Computed values

According to LDA, Fe5Rh3 (Im-3m) has a density of states within about 0.4 eV of the Fermi level of 1.042 states/eV per atom, a spin polarisation near the Fermi level of -34.18 %, a shear modulus (Hill average) of 94.08 GPa, a Young's modulus (Hill average) of 247.8 GPa, an elastic constant C11 of 302.9 GPa and an elastic constant C12 of 187.5 GPa.

According to BEEF-vdW, BaCuGe3 (Fmm2) has a density of states within about 0.4 eV of the Fermi level of 0.283 states/eV per atom.

According to PBEsol, zinc replacing cobalt in full-Heusler VCo2Ga (substituted fraction x = 1/16) has a density of states within about 0.4 eV of the Fermi level of 0.736 states/eV per atom, a spin polarisation near the Fermi level of 34.12 %, a net spin moment of the cell of 14.97 μB and a largest spin moment on one atom of 1.006 μB.

At the PBEsol level, Tl4C2SeS5 (C2) (remark: doubtful) shows a mean electron mass of 0.75 m_e.

According to r2SCAN, the (11-20) facet of ordered In0.25Al0.75P0.5Sb0.5 (R3m) (slab thickness = 10.5 Å) has a surface energy of 0.62 J/m2.

According to PBEsol+DMFT, a neutral nickel-site vacancy in HMnNiO3 (Cmc21) (24-atom simulation cell) has a largest lasting moment of a d shell in the paramagnet of 3.878 μB and a largest instantaneous moment of a d shell of 3.963 μB.

At the LDA level, antimony replacing arsenic in ordered InP0.5As0.5 (P4/mmm) (substituted fraction x = 1/8) (remark: doubtful: it includes the strain energy of another functional's geometry) shows a substitution energy of 0.44 eV.

According to N12, arsenic replacing tin in AuCu5Sn6 (R-3) (substituted fraction x = 1/12) (remark: doubtful: it includes the strain energy of another functional's geometry) has a substitution energy of 0.41 eV.

According to optB88-vdW, a neutral selenium-on-rhodium antisite in LaRh6Se8 (R-3) (30-atom cell, μi = μi(pure element)) (remark: doubtful: it includes the strain energy of another functional's geometry) has a defect formation energy of 1.52 eV.

According to HSE06, sodium replacing germanium (site 2 of 3) in IrGe4 (P3121) (substituted fraction x = 1/24) has a density of states within about 0.4 eV of the Fermi level of 0.218 states/eV per atom.

At the HSE06 level, the (100) facet of K5HBr4 (I4/mmm) (slab thickness = 9.2 Å) shows an ionization energy of 5.10 eV.

According to PBEsol, CaFeTeO6 (P312) has a largest spin moment on one atom of 1.629 μB.

At the HSE06 level, the (11-20) surface of MnCu3Al6 (P3m1) (4.1 Å film) (remark: doubtful) shows a density of states within about 0.2 eV of the Fermi level of 0.261 states/eV per atom.

At the HSE06 level, the (100) facet of Ag2CuSnSe4 (I-42m) (slab thickness = 14.2 Å) shows a work function of 5.34 eV.

According to LDA, a (0001) film of Fe2Co2Ge (film thickness ~12 Å, plane indexed on the ordered lattice) has a work function of 4.46 eV.

According to HSE06, Sn substituting for As (site 1 of 4) in In5AlN2As4 (P3m1) (1 in 12) has a substitution energy of 1.80 eV.

At the HSE06 level, CaMg2Cu2 (I4/mmm) shows a calculated band gap of 0.00 eV.

According to r2SCAN, Cs4FeO3 (P-1) has a lattice constant a of 7.048 Å, a lattice constant b of 7.117 Å and a lattice constant c of 10.02 Å.

At the r2SCAN level, the (110) surface of TaNb4Ru5 (P4/m) (10.1 Å film) shows a surface energy of 2.53 J/m2.

According to PBEsol, the (110) facet of ScAgZnAl (F-43m) (slab thickness = 9.1 Å) has a calculated band gap of 0.00 eV.

According to PBEsol, Ti2Fe3Pt4 (C2/m) (remark: without LO-TO splitting) has a top optical phonon of 265 cm-1.

At the PBEsol level, Ca3Ga2Ge2 (Immm) (remark: without LO-TO splitting) shows a top optical phonon of 274 cm-1.

At the PBEsol level, zirconium replacing tantalum (site 3 of 4) in Ta2WAlC2 (P3m1) (substituted fraction x = 1/16) (remark: doubtful: the cells may differ in a second way, such as a distortion that only some of them made, so their differences needn't come from the stated change) shows a density of states within about 0.4 eV of the Fermi level of 0.354 states/eV per atom.

According to TM, the (110) facet of half-Heusler ZrRuSb (slab thickness = 6.6 Å) (remark: doubtful: it includes the strain energy of another functional's geometry) has a surface energy of 1.72 J/m2.